Simulation summary

orthorhombic Tl₂PdCl₃Br (Amm2), ε_[001] = -1.6%, uniaxial by PBEsol+DMFT → maximum long-time d-shell magnetic moment in the paramagnetic phase 0.000 μB, largest instantaneous d-shell magnetic moment 0.808 μB
triclinic MgGaAlSe₂Te₂ (P1) by DFT-PBEsol → bulk modulus K 31 GPa
tetragonal Zr₂VC₃ (P4/mmm) by DFT-HSE06 → DOS near EF (about ±0.4 eV) 0.284 states/eV per atom
Ag4O3 (I41/amd) by DFT-PBEsol → DOS near EF (about ±0.4 eV) 0.420 states/eV per atom
fluorite-type PtAl2 (Fm-3m) by DFT (LDA) → DOS near EF (about ±0.4 eV) 0.394 states/eV per atom
trigonal Pb₄SiGe₃ (P3m1), (101̄0) biaxial strain, ε = -1.5% by DFT-r2SCAN → calculated band gap 0.00 eV
rhombohedral SrMoO₄ (R3̄m), cell parameters taken from SrUO₄ by DFT-r2SCAN → ⟨dNN⟩ 2.113 angstrom, Mo-site bond length averaged over the 2 nearest neighbours 1.853 angstrom
monoclinic Mg₆IrRh₂Cu₃ (C2/m), P = 12 GPa by BLYP → DOS near EF (about ±0.4 eV) 0.323 states/eV per atom